Computed values

polar o-Hf0.5Zr0.5O2 with 6.25% of the cations replaced by Sn, (001) film at 0% biaxial strain, one quasi-random Hf15Zr15Sn2O64 cell
functional: r2SCAN+rVV10
mean bond length at Sn sites: 2.114 Å